Computed values

DFT-PBE predicts that the (11-20) surface of Zn2SSe (space group P3m1) (7.9 Å film) has an electron affinity of 3.7 eV.
MACE-MPA-0 (machine-learned potential) predicts that hexagonal MgScPtSi (space group P6<sub>3</sub>mc) has a bulk modulus of 123 GPa.